PBEsol gives Cu$_{2}$Sc$_{2}$Ba$_{3}$O$_{5}$Te$_{2}$ (I4/mmm) an energy of formation of -2.38 eV per atom.
r2SCAN gives Ga$_{2}$AlCu$_{3}$O$_{6}$ (C2/m) an energy of formation of -1.80 eV per atom.
PBEsol gives Al$_{2}$Mg$_{2}$CaN$_{4}$ (Cm) an energy of formation of -1.15 eV per atom.
MACE-MPA-0 (machine-learned potential) gives GaZn$_{2}$Ir$_{6}$Hf$_{3}$ (Immm) an energy of formation of -0.76 eV per atom.